Computed values

compound	symmetry	system	functional	remark	result
TiTa	#65	-2.4% [100] uniaxial strain, lateral dimensions fixed	DFT-PBEsol	-	mean NN distance 2.785 Å; d_min(Ti–first shell) 2.785 Å; largest Ti–ligand distance in the first coordination shell 2.786 Å
SnZrS2Se2	-	sheet	DFT-r2SCAN	-	mean NN distance 2.623 Å; vertical height h between the lowest and highest atoms 3.234 Å; lattice parameter along the a axis 3.747 Å; unit-cell parameter b 6.523 Å; mean Zr-site bond distance (CN = 6) 2.664 Å
MnCo6Pt	#123	+2% [110] uniaxial strain, lateral dimensions fixed	DFT-PBEsol	doubtful	mean NN distance 2.467 Å; d_min(Mn–first shell) 2.457 Å; largest Mn–ligand distance in the first coordination shell 2.545 Å
BaNi2PAs	P4mm	+1.6% uniaxial strain along [110], other dimensions held	DFT-PBE	-	mean NN distance 2.529 Å; d_min(Ba–first shell) 3.336 Å; largest Ba–ligand distance in the first coordination shell 3.998 Å